Computed values

According to PBE0-D3(BJ), the gas-phase reaction RuCpEt(CO)2 + H2O → RuCp(OH)(CO)2 + C2H6 (remark: not checked against measurements; the barrier from the reactants' complex may be much higher) has an activation enthalpy at 298 K (one step, from separated reactants) of 205.1 kJ/mol and an activation entropy at 298 K and 1 bar (one step, from separated reactants) of -148 J/(mol K). According to PBE0-D3(BJ)//ωB97X-D3(BJ), the gas-phase silylation Cu(acac)2 + Si2H6 → Cu(SiH3)(acac) + SiH3OC(CH3)(CHC(CH3)(O)) (acac: acetylacetonate) (remark: not checked against measurements) has an activation enthalpy at 298 K (from separated reactants, doublet path) of 115.5 kJ/mol. At the PW6B95-D3(BJ)//ωB97X-D3(BJ) level, the gas-phase protolysis Ga(CH3)3 + CH3OH → Ga(CH3O)(CH3)2 + CH4 (remark: the same calculation in ωB97M-V missed its lab check on activation energies) shows an activation enthalpy at 298 K (from separated reactants, singlet path) of 34.1 kJ/mol. According to ωB97M(2)//PBE0-D3(BJ), the gas-phase reaction Al(CH2CHCH2)(N(CH3)2)2 → Al(CH2CHCH)(N(CH3)2) + HN(CH3)2 (remark: the same calculation in ωB97M-V missed its lab check on main-group barriers; the saddle lies below the separated products) has an activation enthalpy at 298 K (one step) of 154.8 kJ/mol. At the PW6B95-D3(BJ)//ωB97X-D3(BJ) level, the oxidative addition reaction Ir(CH$_{2}$CHCH$_{2}$)(CO)$_{3}$ + HCl → IrH(CH$_{2}$CHCH$_{2}$)Cl(CO)$_{3}$ in the gas phase (remark: the same calculation in ωB97M-V missed its lab check on activation energies) shows an activation enthalpy at 298 K (from separated reactants, singlet path) of 99.4 kJ/mol. According to ωB97M-V//PBE0-D3(BJ), the gas-phase reaction Sc(OiPr)3 + H2O → Sc(OH)(OiPr)2 + iPrOH (remark: not checked against measurements; the saddle lies below the separated products; the reactants first form a complex; the barrier from the reactants' complex may be much higher) has an activation enthalpy at 298 K (one step, from separated reactants) of -74.3 kJ/mol, a Gibbs energy of activation at 298 K and 1 bar (one step, from separated reactants) of -19 kJ/mol, a Gibbs energy of activation at 500 K and 1 bar (one step, from separated reactants) of 19 kJ/mol and a Gibbs energy of activation at 700 K and 1 bar (one step, from separated reactants) of 56 kJ/mol. According to r2SCAN-D4//PBE0-D3(BJ), the gas-phase reaction VEt4 + NH3 → VEt3(NH2) + C2H6 (remark: not checked against measurements; the barrier from the reactants' complex may be much higher) has an activation enthalpy at 298 K (one step, from separated reactants) of 58.3 kJ/mol. At the ωB97M-V//PBE0-D3(BJ) in PySCF level, the gas-phase reaction CH3N(CH3)CH2CHNCH3 → HN(CH3)2 + CH2CHNCH2 (remark: this method missed its lab check on main-group barriers) shows an activation enthalpy at 298 K (one step) of 311.4 kJ/mol. According to r2SCAN-D4//PBE0-D3(BJ), the gas-phase reaction Ge(NEtMe)4 + H2O → Ge(NEtMe)3(OH) + HNEtMe (remark: not checked against measurements; the barrier from the reactants' complex may be much higher) has an activation enthalpy at 298 K (one step, from separated reactants) of 57.9 kJ/mol. According to PBE0-D3(BJ)//ωB97M-V, the gas-phase reaction InI3 + HF → InFI2 + HI (remark: not checked against measurements; the saddle lies below the separated products; the barrier from the reactants' complex may be much higher) has an activation enthalpy at 298 K (one step, from separated reactants) of 47.2 kJ/mol. According to ωB97M-V//ωB97X-D3(BJ), the gas-phase ligand exchange Pt(acac)2 + Zn(C2H5)2 → Pt(C2H5)(acac) + Zn(C2H5)(acac) (acac: acetylacetonate) (remark: not checked against measurements) has an activation enthalpy at 298 K (from separated reactants, singlet path) of 74.8 kJ/mol. At the ωB97M-V//PBE0-D3(BJ) level, the gas-phase reaction SnBr4 + H2S → SnBr3(SH) + HBr (remark: not checked against measurements; the barrier from the reactants' complex may be much higher) shows an activation enthalpy at 298 K (one step, from separated reactants) of 90.0 kJ/mol, a Gibbs energy of activation at 298 K and 1 bar (one step, from separated reactants) of 131 kJ/mol, a Gibbs energy of activation at 500 K and 1 bar (one step, from separated reactants) of 159 kJ/mol and a Gibbs energy of activation at 700 K and 1 bar (one step, from separated reactants) of 186 kJ/mol. At the ωB97M-V//PBE0-D3(BJ) level, the gas-phase reaction MoCl4(thf)2 + H2 → MoHCl3(thf)2 + HCl (thf: tetrahydrofuran) (remark: not checked against measurements; oxidative addition wasn't searched) shows an activation enthalpy at 298 K (one step, from separated reactants) of 131.3 kJ/mol, a Gibbs energy of activation at 298 K and 1 bar (one step, from separated reactants) of 163 kJ/mol, a Gibbs energy of activation at 500 K and 1 bar (one step, from separated reactants) of 186 kJ/mol and a Gibbs energy of activation at 700 K and 1 bar (one step, from separated reactants) of 211 kJ/mol. At the ωB97M-V//ωB97X-D3(BJ) level, the gas-phase oxidative addition Ir(C2H4)(acac) + NH3 → IrH(C2H4)(acac)(NH2) (acac: acetylacetonate) (remark: this method missed its lab check on activation energies) shows an activation enthalpy at 298 K (from separated reactants, singlet path) of -54.3 kJ/mol. At the ωB97M-V//ωB97X-D3(BJ) level, the gas-phase silylation Cu(P(CH3)3)Cp + SiH4 → Cu(P(CH3)3)(SiH3) + CpH (remark: not checked against measurements) shows an activation enthalpy at 298 K (from separated reactants, singlet path) of 125.0 kJ/mol. At the ωB97M(2)//PBE0-D3(BJ) level, the gas-phase reaction Ru(iPr-amd)2(CO)2 + NH3 → Ru(NH2)(iPr-amd)(CO)2 + HiPr-amd (iPr-amd: N,N'-diisopropylacetamidinato) (remark: not checked against measurements; the saddle lies below the separated products; the barrier from the reactants' complex may be much higher) shows an activation enthalpy at 298 K (one step, from separated reactants) of 23.3 kJ/mol. According to PBE0-D3(BJ), the gas-phase reaction Ru(allyl)2(CO)2 + NH3 → Ru(allyl)(NH2)(CO)2 + propene (remark: not checked against measurements; the saddle lies below the separated products; the barrier from the reactants' complex may be much higher) has an activation enthalpy at 298 K (one step, from separated reactants) of 59.5 kJ/mol and an activation entropy at 298 K and 1 bar (one step, from separated reactants) of -155 J/(mol K). At the r2SCAN-D4//ωB97X-D3(BJ) level, the protonolysis reaction MoO$_{2}$Br$_{2}$(g) + HCl(g) → MoO$_{2}$BrCl(g) + HBr(g) (remark: the same calculation in ωB97M-V missed its lab check on activation energies) shows an activation enthalpy at 298 K (from separated reactants, singlet path) of 41.5 kJ/mol. According to ωB97M-V//ωB97X-D3(BJ), gas-phase ligand exchange between Si(CH$_{3}$)$_{3}$(N(CH$_{3}$)$_{2}$) and Zn(C$_{2}$H$_{5}$)$_{2}$ to give Si(CH$_{2}$CH$_{3}$)(CH$_{3}$)$_{2}$(N(CH$_{3}$)$_{2}$) and Zn(C$_{2}$H$_{5}$)(CH$_{3}$) (remark: not checked against measurements) has an activation enthalpy at 298 K (from separated reactants, singlet path) of 148.2 kJ/mol. At the ωB97M-V//ωB97X-D3(BJ) level, the gas-phase reaction Ru(chd)(CO)2 + Si(OOH)(OSiH3)3 → RuH(OOSi(OSiH3)3)(chd)(CO)2 (second reactant: a molecular model of a hydroperoxide; surface modeled: silica; chd: 1,3-cyclohexadiene) (remark: not checked against measurements) shows an activation enthalpy at 298 K (from separated reactants, singlet path) of 41.8 kJ/mol. At the PBE0-D3(BJ)//ωB97X-D3(BJ) level, the gas-phase protolysis Pt(MeCp)(CH3)3 + N2H4 → Pt(NH2NH)(MeCp)(CH3)2 + CH4 (remark: the same calculation in ωB97M-V missed its lab check on activation energies) shows an activation enthalpy at 298 K (from separated reactants, singlet path) of 160.6 kJ/mol. According to ωB97M-V//ωB97X-D3(BJ), the gas-phase protolysis WOCl4 + (CH3)3CNH2 → WO((CH3)3CNH)Cl3 + HCl (remark: this method missed its lab check on activation energies) has an activation enthalpy at 298 K (from separated reactants, singlet path) of 22.4 kJ/mol. At the PW6B95-D3(BJ)//ωB97X-D3(BJ) level, the gas-phase reaction MoF6 + SiH3NHSiH3 → Mo(N(SiH3)2)F5 + HF (second reactant: a molecular model of an imide bridge; surface modeled: silicon nitride) (remark: not checked against measurements) shows an activation enthalpy at 298 K (from separated reactants, singlet path) of 74.5 kJ/mol. At the PW6B95-D3(BJ)//ωB97X-D3(BJ) level, the gas-phase reaction HfI4 + Si(NH2)(OSiH3)3 → Hf(NHSi(OSiH3)3)I3 + HI (second reactant: a molecular model of an amino group on oxide; surface modeled: silicon oxynitride) (remark: not checked against measurements; the saddle lies below the separated products; another of the model's groups binds in the highest saddle, which may lie too low) shows an activation enthalpy at 298 K (from separated reactants, singlet path) of -0.5 kJ/mol. At the ωB97M-V//ωB97X-D3(BJ) level, the gas-phase silylation reaction ZnCl$_{2}$ + SiHCl$_{3}$ → Zn(SiCl$_{3}$)Cl + HCl (remark: not checked against measurements) shows an activation enthalpy at 298 K (from separated reactants, singlet path) of 181.8 kJ/mol. At the ωB97M-V//ωB97X-D3(BJ) level, the addition channel of the gas-phase VOCl$_{3}$ + N$_{2}$H$_{4}$ reaction leading to V(NH$_{2}$NH)(OH)Cl$_{3}$ (remark: not checked against measurements) shows an activation enthalpy at 298 K (from separated reactants, singlet path) of 95.4 kJ/mol. According to PBE0-D3(BJ)//ωB97M-V, the gas-phase reaction In(NMe2)3 + H2S → In(NMe2)2(SH) + HNMe2 (remark: not checked against measurements; the reactants first form a complex; the barrier from the reactants' complex may be much higher) has an activation enthalpy at 298 K (one step, from separated reactants) of -42.4 kJ/mol. At the ωB97M-V level, the gas-phase reaction Ag(OEt) → Ag(OH) + C2H4 (remark: not checked against measurements; the program warned about an electronic state) shows an activation enthalpy at 298 K (one step) of 211.4 kJ/mol, a Gibbs energy of activation at 298 K and 1 bar (one step) of 213 kJ/mol, a Gibbs energy of activation at 500 K and 1 bar (one step) of 214 kJ/mol, a Gibbs energy of activation at 700 K and 1 bar (one step) of 215 kJ/mol and an activation entropy at 298 K and 1 bar (one step) of -4 J/(mol K). According to ωB97M-V//ωB97X-D3(BJ), the gas-phase reaction MoCl5 + Si(OCH3)(OSiH3)3 → Mo(OSi(OSiH3)3)Cl4 + CH3Cl (second reactant: a molecular model of a methoxy group; surface modeled: silica) (remark: not checked against measurements) has an activation enthalpy at 298 K (from separated reactants, doublet path) of 142.4 kJ/mol. According to ωB97M(2)//PBE0-D3(BJ), the gas-phase reaction RuCp(allyl)(CO) + NH3 → RuCp(NH2)(CO) + propene (remark: not checked against measurements; the barrier from the reactants' complex may be much higher) has an activation enthalpy at 298 K (one step, from separated reactants) of 109.4 kJ/mol. According to CCSD(T)//PBE0-D3(BJ), the gas-phase reaction Si(nPr)(OMe)3 + HF → SiF(OMe)3 + C3H8 (remark: not checked against measurements; the barrier from the reactants' complex may be much higher) has an activation enthalpy at 298 K (one step, from separated reactants) of 141.2 kJ/mol. According to ωB97M(2)//PBE0-D3(BJ), the gas-phase reaction Zn(NEt2)2 + H2O → Zn(NEt2)(OH) + HNEt2 (remark: not checked against measurements; the saddle lies below the separated products; the reactants first form a complex; the barrier from the reactants' complex may be much higher) has an activation enthalpy at 298 K (one step, from separated reactants) of -19.7 kJ/mol.